SiCl(CH₃)₃* → SiCl(CH₃)₂* + CH₃* on Co(0001); optB88-vdW//rev-vdW-DF2 (remark: not checked against measurements); ΔE of reaction with adsorbates at infinite separation: -0.38 eV
W (Im3̄m, #229), free-standing [100] nanowire (d = 0.76 nm), 9 atoms per repeat, 300 K, current along the wire; PBEsol + non-self-consistent spin-orbit coupling on rescaled r²SCAN geometries (remark: not checked against measurements); ballistic conductance at -0.2 eV relative to the Fermi level: 7.40 G₀; ballistic conductance at -0.1 eV relative to the Fermi level: 8.91 G₀; ballistic conductance at +0.1 eV relative to the Fermi level: 10.9 G₀; ballistic conductance at +0.2 eV relative to the Fermi level: 9.79 G₀
H/Si(110), reaction Ga(CH3)3(g) + H* → Ga(CH3)2* + CH4(g) (exchange with a surface group; the two bonds swap partners) at a surface Si atom, 1.25 nm² cell; rev-vdW-DF2//r²SCAN+rVV10 (remark: not checked against measurements); activation energy Ea measured from the adsorbed state: 1.21 eV; ETS relative to the separated reactants: 0.80 eV; reverse barrier from the adsorbed products: 1.76 eV; overall energy barrier including desorption (largest rise from any state to a subsequent one): 1.21 eV
beta-Si₃N₄ (P6₃/m, #176), point defect Hg_Si, in its lowest form at each charge; r2SCAN meta-GGA (remark: not checked against measurements); V_rel (q = -2, EF = VBM): 17.7 Å^3; relaxation volume for q = -2, EF at the CBM: 13.0 Å^3; linear strain dependence of the formation energy under in-plane biaxial tension on (001), defect charge -2, Fermi level pinned at the valence band edge: -403 meV/%; strain derivative of the defect formation energy for uniaxial stress along [100] (tensile strain positive), charge state -2, EF at the VBM, minimum over defect orientations: -160 meV/%; max ∂E_form/∂ε for [100] uniaxial stress, tension positive, maximum taken over orientations, charge state q = -2, εF = VBM: -38 meV/%
one Mo atom filling a monovacancy 4.0 Å beneath the Rh(110) surface; rev-vdW-DF2; vertical position of Mo above the clean surface's outermost atoms: -3.93 Å; Mo displacement from the ideal lattice site: 0.02 Å; d_min(Mo–Rh): 2.65 Å; Bader charge on Mo: 0.99 e; largest atomic displacement in the host lattice: 0.07 Å
Ta₂O₅ glass, reaction Ta-O + H2 → Ta-H + H-O of one molecule with one Ta-O bond, at one 2.05 Å bond picked as typical, with the attacked Ta bonded to 6 O, and the leaving O to 3 Ta at angles of 108° and 124° to the bond; PBE0-D3(BJ) on r²SCAN+rVV10 geometries (remark: the same calculation in r2SCAN+rVV10 missed its lab check on reaction energies; a learned potential made the glass; the search is unsure in glasses with a metal; reducing the cations instead may be far more favourable; the attacked bond doesn't fully break); product-state energy with the free molecule plus empty glass as the zero of energy (negative = more stable): 1.26 eV
amorphous In-Zn-O with In:Zn = 2:1, O atom (bonded to 3 In and 1 Zn; 3.87 Å from the defect) at interstitial H (charge +1; as a hydroxyl; nearest metals In at 2.6 Å, In at 2.6 Å, Zn at 2.7 Å, Zn at 2.8 Å and Zn at 3.0 Å); LAK on r²SCAN geometries (remark: such values missed their lab check; a learned potential made the glass; includes a lasting rearrangement of the glass; the sign means little, as η is near 1); oxygen-17 quadrupolar coupling C_Q: -2.88 MHz
w-AlN with 33.3% Sc on the cation sublattice, ordered as complete columns parallel to c, stress-free, Al32Sc16N48 cell; DFT (PBEsol); c-axis longitudinal speed of sound under open-circuit conditions: 8.70 km/s
wz-AlN:Ca,Hf with 16.7% Ca and 16.7% Hf as percentages of all cation sites, stress-free, one quasi-random Al32Ca8Hf8N48 cell, single domain; DFT (PBEsol) (remark: the same calculation in r2SCAN+rVV10 missed its lab check); d33: 16.6 pm/V; d31: -6.8 pm/V; d15: -4.3 pm/V; d33,f of a substrate-clamped film along the c axis: 9.03 pm/V
SiCl2I2 adsorbed on Si-terminated ZrSi2(021) (axes c < a < b); detailed balance with unit sticking on r²SCAN+rVV10//rev-vdW-DF2 (remark: the same calculation in rev-vdW-DF2 missed its lab check on binding energies); desorption rate constant at 200 °C, log10(k/s⁻¹): 10.3; desorption rate constant at 300 °C, log10(k/s⁻¹): 11.3; desorption rate constant at 400 °C, log10(k/s⁻¹): 11.9
dissociative electron capture by gaseous GaH₂Cl to give GaHCl + H⁻; ωB97M-V//ωB97X-D3(BJ) (remark: not checked against measurements); thermodynamic threshold energy at 0 K: 2.54 eV
gaseous Cu(acac)(PH3)⁺, doublet, cation of: (acetylacetonato)(phosphine)copper; ωB97X-D3(BJ); shortest Cu–O bond length (central atom to ligand): 1.810 Å; longest Cu(center)–O(ligand) distance: 1.866 Å; R_Cu–P: 2.302 Å; O–Cu–O angle: 99 degrees; smallest oxygen–copper–phosphorus angle: 99 degrees; largest angle subtended at Cu by O and P: 162 degrees
bare Ru(0001), bis(ethylcyclopentadienyl)ruthenium adsorbed on a full inhibitor layer of methanethiol (bound by MeSH → CH3S* + ½ H2; 6.3 per nm²), less one molecule per cell,, 1.57 nm² cell; transition-state theory on r²SCAN+rVV10 (remark: not checked against measurements; with estimated vibrations); Ea(molecular desorption, 250 °C) in the Arrhenius rate law: 0.71 eV; log10(ν_des / s⁻¹) for desorption of the intact molecule at 250 °C: 18.2; lg(k_des/s⁻¹), molecular desorption, T = 150 °C: 9.7; lg(k_des/s⁻¹), molecular desorption, T = 250 °C: 11.4; lg(k_des/s⁻¹), molecular desorption, T = 350 °C: 12.5
La at Hf's lattice site in an m-HfO₂(001) stack between Ti₃AlC(001) electrodes, 2.8 Å from the electrode's outer plane at interface 1, at a site bonded to 6 O, 7.5×10¹³ per cm²; HSE06 hybrid DFT (remark: one site in one model; run without spin; a hybrid's energy for a metal is a doubtful reference; not checked against measurements); defect formation energy at the Fermi energy of the electrode relative to double-hcp lanthanum and hcp hafnium: -0.76 eV
In₂O₃ in the amorphous phase, O atom (bonded to 4 In; 3.09 Å from the defect) at an O vacancy (charge +2; the missing O was bonded to 4 In; nearest metals In at 2.2 Å, In at 2.4 Å, In at 2.4 Å, In at 2.7 Å and In at 4.0 Å); LAK on r²SCAN geometries (remark: such values missed their lab check; a learned potential made the glass); oxygen-17 quadrupolar coupling C_Q: -1.58 MHz
ZnInGaO₄ (R3m, #160), point defect Mg_Ga, ordered model, charge -1, no free-carrier scattering, 1e20 defects/cm³; r²SCAN + T-matrix and Boltzmann transport (remark: this method missed its lab check on dopants that give free carriers; the defect's scattering is probably a little low; the real, disordered material conducts heat much less well); in-plane (⊥ c) lattice thermal conductivity at 300 K: 26.1 W/(m·K); lattice thermal conductivity along the c axis at 300 K: 19.1 W/(m·K)
unsupported 7-cation-layer Hf₀.₅Zr₀.₅O₂ (101) slab cleaved from the monoclinic P21/c phase, Hf and Zr in alternate planes, bare; r²SCAN+rVV10 (remark: this method missed its lab check); expansion (+) or contraction (−) of the 1–2 cation layer spacing relative to bulk (numbering starts at the outermost layer, both faces averaged): -26.8 %; expansion (+) or contraction (−) of the 2–3 cation layer spacing relative to bulk (numbering starts at the outermost layer, both faces averaged): 17.6 %; expansion (+) or contraction (−) of the 3–4 cation layer spacing relative to bulk (numbering starts at the outermost layer, both faces averaged): -1.9 %
the gas-phase reaction NbBr → Nb + Br; a collision-limit estimate on ωB97M(2)//PBE0-D3(BJ) (remark: not checked against measurements; spin-orbit coupling is treated only roughly); log10 of an upper bound on the high-pressure rate constant in s⁻¹ at 200 °C: -27.3; log10 of an upper bound on the high-pressure rate constant in s⁻¹ at 300 °C: -20.0; log10 of an upper bound on the high-pressure rate constant in s⁻¹ at 400 °C: -14.9
4H-SiC (P6₃mc, #186), Fᵢ-V_Si, 4H polytype, charge 0, spin 3/2, on the hexagonal site of Si, about Cs symmetry, nucleus: Si with 4 C at 1.84 to 1.89 Å, 1.84 Å from the atom with the most spin, mean of 5 alike; HSE06 hybrid DFT (remark: a state with opposed spins is lower; not HSE06's ground state; the isotropic part lacks core polarization); ²⁹Si principal hyperfine coupling constant (smallest in magnitude): 11.2 MHz; ²⁹Si hyperfine parameter A2 (principal values ordered by magnitude): 11.3 MHz; largest-magnitude principal component of A(²⁹Si): 11.7 MHz
gas-phase dissociative electron attachment e⁻ + InMeI → InMe⁻ + I; r²SCAN-D4//ωB97X-D3(BJ) (remark: not checked against measurements); thermodynamic threshold energy at 0 K: 1.59 eV
zinc-blende AlAs, point defect Ge_As, charge -1, no free-carrier scattering; r²SCAN + T-matrix and Boltzmann transport (remark: this method missed its lab check on dopants that give free carriers; the defect's scattering is probably a little low; the change in the bonds probably reaches beyond the atoms calculated); κL at 300 K with 1 × 10¹⁷ defects/cm³: 100 W/(m·K); phonon thermal conductivity at 300 K and a defect density of 1 × 10¹⁸ cm⁻³: 100 W/(m·K); κ_lat(300 K) at a defect concentration of 1×10¹⁹ cm⁻³: 98.0 W/(m·K); phonon thermal conductivity at 300 K and a defect density of 1 × 10²⁰ cm⁻³: 83.0 W/(m·K); lattice part of the thermal conductivity at 300 K with 1 × 10²¹ defects per cm³: 48.1 W/(m·K)
the gas-phase dissociative ionization e⁻ + AsCl → As + Cl⁺ + 2 e⁻; B2GP-PLYP-D3(BJ)//ωB97X-D3(BJ) (remark: not checked against measurements); thermodynamic threshold energy at 0 K: 15.97 eV
gaseous GeCl(NEt2), name: chloro(diethylamido)germanium; ωB97M-V//ωB97X-D3(BJ) (remark: not checked against measurements); adiabatic electron affinity EA_ad: 0.54 eV
reaction in water in which HF, acting with acetic acid, cleaves the Si–O bond of a SiF₃-OSiH₃ cluster used to model SiO₂, 3 further explicit waters, etchant at 1 mol/L, its parts already together, associative path; PBE0-D3(BJ)/SMD//B3LYP-D4 (remark: this method missed its lab check); effective activation Gibbs energy at 25 °C (maximum rise above the lowest preceding minimum, reactants included): 30.9 kJ mol⁻¹; lg(k/s⁻¹) per bond from Eyring theory at 25 °C and c(preassociated etchant) = 1 mol/L: 7.4
substitutional Os on the Pt site in freestanding 1T-PtSe₂ monolayer; r²SCAN+rVV10 with spin–orbit coupling (remark: such values missed their lab check); (-/2-) double acceptor level above the valence band: 1.97 eV; (-/2-) double acceptor level below the conduction band: -0.57 eV; vacuum-referenced (-1/-2) charge transition level: -3.78 eV
Ge (Fd-3m), interstitial H at the 30° Shockley partial, Burgers vector 1/6⟨112⟩, line along ⟨110⟩, glide plane (111), core structure: glide set, with its core atoms paired along the line, one defect per 16.1 Å of line; r2SCAN meta-GGA; nearest-neighbour distance of H in the bulk, charge state +1: 1.66 Å; Löwdin atomic charge on H in the bulk (q = +1): -0.07 e
gaseous n-C4H10⁺, doublet, cation of: butane; ωB97X-D3(BJ); zero point energy (ZPE): 3.456 eV
isolated neutral La–Tl atom pair, lowest electronic state found, relative to the separate atoms; scalar-relativistic MP2 (remark: not checked against measurements); energy relative to the separated atoms at R = 1.1 Å: 239.9 eV
gaseous HfI3, name: hafnium triiodide; ωB97M-V//ωB97X-D3(BJ) (remark: a ground state's spin is unsure; spin-contaminated); energy of the relaxed anion relative to the anion at the neutral geometry: -0.17 eV
gaseous Sc(MeCp)3; PBE0-D3(BJ); minimum Sc–C distance between the central atom and the ligands: 2.496 Å; largest central-atom-to-ligand Sc-C bond distance: 2.647 Å; IAO atomic charge at the Sc center: 1.32 e; QTAIM charge on the central Sc atom: 1.82 e
Pca2₁ HfO₂ with 6.25% Sm on cation sites, compensated by vacancies on 1.56% of O sites, stress-free, one quasi-random Hf30Sm2O63 cell; HSE06 on r²SCAN+rVV10 geometries (remark: not checked against measurements; 4f levels left out); calculated band gap Eg (counting any defect levels): 4.91 eV
the gas-phase dissociation SiF(OMe) → SiF + OCH3; B2GP-PLYP-D3(BJ)//ωB97X-D3(BJ) (remark: not checked against measurements); bond cleavage energy at 0 K: 4.97 eV